Calculations on a sheet of ScSbSeTe2 with PBEsol yield an electron affinity of 4.71 eV.
Calculations on a freestanding sheet of stannous oxide (uniaxial strain ε_xx = +3%, x ∥ shortest lattice vector) with r2SCAN yield an electron affinity of 2.37 eV.
With r2SCAN, we obtain for a freestanding sheet of ordered HfTe1.5S1.5 (strained +1% along both in-plane axes) (remark: doubtful) an electron affinity of 4.54 eV.
With LAK, we obtain for a freestanding sheet of InB2N3 (+3% in-plane uniaxial strain perpendicular to the shortest lattice vector, other dimensions fixed) an electron affinity of 1.92 eV.
Calculations on a freestanding sheet of germanium diiodide with PBEsol yield an electron affinity of 3.74 eV.
Calculations on a freestanding sheet of ScFeCl6 (strained -1% along both in-plane axes) with rSCAN yield an electron affinity of 6.39 eV.
With HSE06, we obtain for a freestanding sheet of ordered GeS0.5Se0.5 an electron affinity of 3.05 eV.
Calculations on a freestanding sheet of GeBi2SeTe3 with r²SCAN+rVV10 (remark: doubtful) yield an electron affinity of 3.88 eV.
Calculations on a freestanding sheet of ScSbSe2Te (strained +1% along both in-plane axes) with HSEsol (remark: doubtful) yield an electron affinity of 4.98 eV.
With HSE06, we obtain for a sheet of SnSiSSe3 (+1.2% biaxial strain in its plane) (remark: doubtful) an electron affinity of 5.53 eV.
With PBEsol+D3, we obtain for a freestanding sheet of cuprous bromide (constrained to the CuI lattice) an electron affinity of 3.18 eV.
With PW91, we obtain for a sheet of In2Ga2SSe3 (+1.2% biaxial strain in its plane) (remark: doubtful) an electron affinity of 4.68 eV.
With r²SCAN+rVV10, we obtain for a freestanding sheet of PbAsSe an electron affinity of 5.03 eV.
With r2SCAN, we obtain for a freestanding sheet of titanium diselenide (constrained to the HfSe2 lattice) an electron affinity of 5.45 eV.
Calculations on a sheet of AgBiCl4 (on the lattice of NaBiCl4) with HSEsol yield an electron affinity of 4.50 eV.
Calculations on a freestanding sheet of LaOBiS2 (strained +1% along both in-plane axes) with PBEsol yield an electron affinity of 4.55 eV.